## tetragonal ScZrFeNi (space group P4mm, #99)
r²SCAN results
reflectance (450 nm): 47 %
reflectance (550 nm): 47 %
reflectance (633 nm): 51 %
reflectance (650 nm): 52 %

## monoclinic SrGa$_2$Al$_3$ (space group C2/m, #12)
r²SCAN results
colour CIELAB (L*): 84
colour CIELAB (a*): 0.00
colour CIELAB (b*): -1
colour CIELAB (C*): 1